Computed values

RPBE on rescaled rev-vdW-DF2 geometries gives substitutional Al at a site 1.8 Å below the Rh(100) surface (remark: the same calculation in rev-vdW-DF2 missed its lab check on pure metals) a ΔE_sub (Al from Al(s), Rh to Rh(s)) of -1.96 eV and a segregation energy relative to the equivalent site 3.7 Å below the surface (negative if this site is favored) of -0.28 eV.
binary-encounter-Bethe (BEB) theory on Hartree-Fock orbitals with an ωB97M-V threshold predicts that gaseous AsF2Br (name: bromodifluoroarsine) (remark: not checked against measurements) has a total ionisation cross section σ_ion for 100 eV electrons of 8.19 Å², a total ionisation cross section σ_ion for 200 eV electrons of 6.76 Å², a total ionisation cross section σ_ion for 500 eV electrons of 4.12 Å² and a total ionisation cross section σ_ion for 1000 eV electrons of 2.54 Å².
B3LYP-D4/C-PCM gives the first transition state in the aqueous cleavage of the Ge-Si bond of Ge(SiH3)(OH)2-SiH3 (a cluster model of SiGe) by OH⁻ with N(CH3)4⁺ (3 further explicit waters, etchant at 1 mol/L, its parts already together, associative path; at this point: Ge-O forms and 2 H transfers) an interatomic distance r(Ge-Si) for the bond to the departing group of 2.397 Å, a magnitude of the unstable-mode frequency of 755 1/cm, a d(Ge–O) of the forming bond of 2.674 Å and an angle θ between the incipient bond and the bond to the leaving group (LG) of 73 deg.
optB88-vdW on rev-vdW-DF2 geometries gives an ordered monolayer of the phosphonic acid C2H7O3P (R-PO(OH)2 → RPO3H* + ½ H2, R = ethyl) on Co(0001) (clean surface) (coverage 3.17 molecules nm⁻², 1 per surface cell) (remark: not checked against measurements) an average reaction energy per adsorbate (uncoated surface and gas as reference, negative = favourable) of -1.92 eV.
PBEsol on HSE06 geometries predicts that a substitutional Ga atom adjacent to a Fe interstitial defect in diamond cubic Si (charge 0, spin 3/2, about C3v symmetry, nucleus: Si with 1 Ga at 2.33 Å and 3 Si at 2.34 Å, 4.82 Å from the atom with the most spin) has a spin density integrated over the atom's Voronoi cell of 0.035 electrons.
r²SCAN + Kubo-Greenwood on PBEsol geometries gives randomly located aluminum vacancy defects (V_Al) in Al2Lu (Fd-3m, #227) (9% of Al sites, equivalent to 5.9 per 100 total lattice sites, no thermal vibrations, isotropic average) (remark: not checked against measurements) a residual (zero-temperature) resistivity of 82.3 μΩ-cm and a residual electrical resistivity normalized by defect concentration of 14 μΩ cm per % of sites.
r²SCAN-D4//ωB97X-D3(BJ) predicts that the gas-phase silylation MoH2Cp2 + Si2H6 → MoH(SiH3)Cp2 + SiH4 (remark: not checked against measurements) has a ΔH_rxn at 298 K of -29.4 kJ/mol.
HSE06 on r²SCAN+rVV10 geometries gives lanthanum-doped Hf0.5Zr0.5O2, antipolar orthorhombic phase (Pbca), 6.25% of cation sites doped, 1.56% of oxygen sites vacant as compensation (Hf15Zr15La2O63 SQS supercell, one configuration, matched to the polar phase's (001) plane at 0% biaxial strain, own lowest-energy orientation) (remark: not checked against measurements) a HOMO energy relative to the polar Pca2_1 film, anion-aligned of -0.05 eV and a conduction-band-minimum shift from the polar Pca21 film's value, anion-aligned of 0.08 eV.